LaIrGa2 in P21/m by r2SCAN -> formation energy -0.79 eV/atom
monoclinic NaHg2GaF8 in P2/m, no. 10 by r2SCAN -> formation energy -2.25 eV/atom
monoclinic Ca2BrCl3 in C2/m, no. 12 by r2SCAN+rVV10 -> formation energy -2.66 eV/atom
rhombohedral MgNi4Ga3 in R-3m, no. 166 by r2SCAN -> formation energy -0.35 eV/atom
LaMg2Cu9 in P63/mmc by r2SCAN -> formation energy -0.15 eV/atom
Ba3As2P in P-62m by r2SCAN+rVV10 -> formation energy -1.29 eV/atom
monoclinic BiScGeO5 in C2/c, no. 15 by r2SCAN -> formation energy -2.29 eV/atom
hexagonal PrPt5 in P6/mmm, no. 191 by r2SCAN -> formation energy -0.78 eV/atom
rhombohedral LaAu3Ga7 in R-3c, no. 167 by r2SCAN -> formation energy -0.44 eV/atom
Co3(AsO4)2 in P21/c by r2SCAN+U -> formation energy -1.44 eV/atom; vs observed: Co3(AsO4)2 (phase not stated): formation enthalpy = -1864.3 kJ/mol (298.15 K)
trigonal RbMnNpO6 in P312, no. 149 by r2SCAN -> formation energy -2.33 eV/atom
monoclinic MgFeVMo3O14 in P21, no. 4 by r2SCAN+U -> formation energy -2.09 eV/atom
KNa2ScI6 in R3 by r2SCAN+rVV10 -> formation energy -1.46 eV/atom
orthorhombic La3Mg2In3 in Immm, no. 71 by r2SCAN -> formation energy -0.46 eV/atom
TaNbP2 in Imm2 by r2SCAN -> formation energy -1.07 eV/atom
tetragonal YFeRuGe2 in I-4m2, no. 119 by r2SCAN -> formation energy -0.56 eV/atom
Sc3Ni8Zn in R3m by r2SCAN -> formation energy -0.44 eV/atom
orthorhombic CuMnSb2Se5 in Cmc21, no. 36 by r2SCAN+rVV10 -> formation energy -0.37 eV/atom
hexagonal AgGa in P-6m2, no. 187 by r2SCAN -> formation energy 0.04 eV/atom
cubic Fr2KLaCl6 in Fm-3m, no. 225 by r2SCAN+rVV10 -> formation energy -2.51 eV/atom
tetragonal Li2MnSnO4 in I-4m2, no. 119 by r2SCAN+U -> formation energy -2.07 eV/atom
BaBi3Fe3TiO12 in R3 by r2SCAN+U -> formation energy -1.99 eV/atom
hexagonal Ba2LaCu6 in P6/mmm, no. 191 by r2SCAN -> formation energy -0.02 eV/atom
PdPtAl2 in Fm-3m by r2SCAN -> formation energy -0.97 eV/atom